We ran AM05 on δ-AuSn and found that its D(E) averaged from about 0.4 eV below to about 0.4 eV above E_F is 0.334 states/eV per atom.
When orthorhombic copper germanium selenide in Imm2 is calculated with SCAN, the D(E) averaged from about 0.4 eV below to about 0.4 eV above E_F is 0.179 states/eV per atom.
We ran DFT (r2SCAN) on hexagonal ordered TiSe0.5S0.5 in P-6m2 (3:3 superlattice) and found that its D(E) averaged from about 0.4 eV below to about 0.4 eV above E_F is 0.649 states/eV per atom.
We ran DFT (r2SCAN) on monoclinic ordered YSi0.5Ge0.5 in C2/m (2:2 superlattice) and found that its D(E) averaged from about 0.4 eV below to about 0.4 eV above E_F is 0.469 states/eV per atom.
When trigonal Ni2Sn2Al in P-3m1 is calculated with vdW-DF2, the D(E) averaged from about 0.4 eV below to about 0.4 eV above E_F is 0.484 states/eV per atom.
When CeIrSi in I41md is calculated with TM, the D(E) averaged from about 0.4 eV below to about 0.4 eV above E_F is 1.988 states/eV per atom.
We ran DFT (PBEsol) on rhombohedral Lu2NAs in R-3m and found that its D(E) averaged from about 0.4 eV below to about 0.4 eV above E_F is 0.224 states/eV per atom.
We ran DFT (LDA) on WV2Re2Al in Pm (2 + 2 superlattice) and found that its D(E) averaged from about 0.4 eV below to about 0.4 eV above E_F is 0.630 states/eV per atom.